DFT results

With r²SCAN+rVV10, we obtain for a rearranged form of fluorinated α-Al2O3(1-102), with terminal F and bridging F, after adsorbing 3.3 HF per nm² (1.22 nm² cell) (remark: a rebuilt layer, which a real surface needn't reach) a mean net atomic charge (Bader) of added H with 1 O neighbors of 0.65 e and an average H–O distance for added H with 1 bonded O neighbours of 0.980 angstrom.
With r²SCAN+rVV10, we obtain for 4H-SiC(000-1) with one H on each top C atom, after adsorbing 2.0 HF per nm² (0.98 nm² cell) (remark: a rebuilt layer, which a real surface needn't reach; on the hexagonally stacked one of this polytype's two terraces) a mean net atomic charge (Bader) of added H with 1 C neighbors of -0.04 e and an average H–C distance for added H with 1 bonded C neighbours of 1.089 angstrom.